Simulation summary

| Formula | System | Theory | Remark | Result |
|---|---|---|---|---|
| shorted capacitor of monoclinic (P21/c) HfO2 (001) between RuAl(110) electrodes | 8 cation planes thick, clamped to the polar phase's lattice, twofold axis a along the polar phase's long axis, CsCl-type RuAl strained to fit the film, abrupt single-domain model | r2SCAN+rVV10 | not checked against measurements | energy relative to the same capacitor with a polar film -36 meV per formula unit; part of the energy relative to the polar capacitor that comes from the two interfaces and the field 0.03 J/m² |
| shorted capacitor of monoclinic (P21/c) Hf0.5Zr0.5O2 (001) between Ni(001) electrodes | 8 cation planes thick, ordered alloy, clamped to the polar phase's lattice, twofold axis a along the polar phase's long axis, fcc Ni strained to fit the film, abrupt single-domain model | PBEsol with a finer k-mesh on r2SCAN+rVV10 geometries | not checked against measurements | energy relative to the same capacitor with a polar film -65 meV per formula unit |
| a shorted capacitor of monoclinic (P21/c) Hf0.5Zr0.5O2 (001) between Ir(110) electrodes | 8 cation planes thick, ordered alloy, clamped to the polar phase's lattice, twofold axis a along the polar phase's long axis, fcc Ir strained to fit the film, abrupt single-domain model | RPBE on r2SCAN+rVV10 geometries | not checked against measurements | energy relative to the same capacitor with a polar film -71 meV per formula unit; part of the energy relative to the polar capacitor that comes from the two interfaces and the field 0.03 J/m² |
| a shorted capacitor of monoclinic (P21/c) Hf0.5Zr0.5O2 (001) between O-ended RuO2(100) electrodes | 8 cation planes thick, ordered alloy, clamped to the polar phase's lattice, twofold axis a along the polar phase's long axis, rutile RuO2 strained to fit the film, abrupt single-domain model | RPBE on r2SCAN+rVV10 geometries | not checked against measurements; an energy is sensitive to spin; the reference film became distorted at an interface | energy relative to the same capacitor with a polar film -39 meV per formula unit; part of the energy relative to the polar capacitor that comes from the two interfaces and the field 0.34 J/m² |